| crystal | space group | method | cell volume per atom [Å³ per atom] |
|---|---|---|---|
| BaPtAuBiSb | P21/m, monoclinic | r²SCAN | 26.5 |
| Y2Fe2CSn2 | C2/m, monoclinic | PBEsol | 18.0 |
| ZrMn6AlInSn4 | P-6m2, hexagonal | r²SCAN | 18.6 |
| Hg2ZnSTe2 | I-4m2, tetragonal | r²SCAN | 29.9 |
| Sc2SeSTe | Cm, monoclinic | r2SCAN+rVV10 | 24.8 |
| FeRhPdZn | F-43m, cubic | r²SCAN | 13.6 |
| VCo2NiSi5 | Imm2, orthorhombic | r²SCAN | 12.8 |
| ZrPd5In4 | P4/mmm, tetragonal | r²SCAN | 17.8 |
| ZrTiO4 | P-421m | rigid-ion Morse (force field) | 11.6 |
| IrCo2Ag | R-3m, rhombohedral | PBEsol | 13.1 |
| MnFe2Ni | R-3m, rhombohedral | MEAM (force field) | 11.8 |
| CrRu5 | P1, triclinic | PBEsol | 13.0 |